| crystal | space group | system | functional | remark | result |
|---|---|---|---|---|---|
| Fe2ZrO5 | Cmcm, orthorhombic | neutral O self-interstitial (O_i), 48-atom host supercell, chemical potentials taken from the elemental phases | HSE06 | doubtful: it includes the strain energy of another functional's geometry | defect formation enthalpy ΔHf 1.1 eV |
| MnFeAl4 | P4/mmm, tetragonal | - | HSE06 | doubtful: the run may have ended in a false, metastable or unconverged electronic or spin state | average DOS within approximately ±0.2 eV of the Fermi level 0.060 states/eV per atom; spin polarisation of the electronic states near the Fermi level -99.63 %; largest local magnetic moment (spin contribution) 1.515 μB |
| KFeCr2O8 | C2/m | neutral Fe-on-Cr antisite, 36-atom cell | r2SCAN | not the ground state | net magnetic moment of the simulation cell (spin only) 17 μB; largest local magnetic moment (spin contribution) 3.964 μB |
| Sr2Ag2ZrS5(010) | C2/m, monoclinic | 5.8 Å thick | HISS | - | computed bandgap energy 1.3 eV |
| AlIn5P2As3Sb | Pm, monoclinic | - | r2SCAN | - | volumetric mass density 5.085 g/cc; mean nearest-neighbour (NN) spacing 2.558 Å; cell parameter a 6.007 Å; cell parameter along the b axis 4.261 Å; unit-cell edge length c 12.88 Å; angle between the a and c axes of the conventional cell 90.03 degrees |
| BaSr2Zn | P4mm, tetragonal | - | r2SCAN+SOC | doubtful: it includes the strain energy of another functional's geometry | formation energy per atom -0.1 eV atom⁻¹ |
| Cr2Rh5 | C2/c, monoclinic | - | PBEsol+DMFT | - | computed bandgap energy 0.0 eV |
| NiAuSnBi | P3m1 | (11-20) surface, 4.2 Å film | HSE06 | doubtful: it includes the strain energy of another functional's geometry | E_surf 0.7 J/m^2 |